compound, symmetry, system, theory, remark, (0/2-) charge transition level above the VBM [eV], (0/2-) charge transition level below the CBM [eV]
alpha-aluminium oxide, R-3c, In-on-Al substitution, HSE06 hybrid DFT, the host's gap may be too narrow, 7.41, 0.70